We ran GGA-PBE on MgI₂O₆ (P2₁) and found that its volume is 15.7 Å³/atom.
When CaCdMn₂Bi₄ (Pmm2) is calculated with r2SCAN meta-GGA, the net magnetic moment is 0.00 μB/atom.